Compound; Space group; Case; Functional; Atomic volume [A^3/atom]
strontium orthostannate; P2₁/m; at 4 GPa; GGA-PBEsol; 16.3
Ca2PtNiN; P4/mmm; -; GGA-PBEsol; 16.9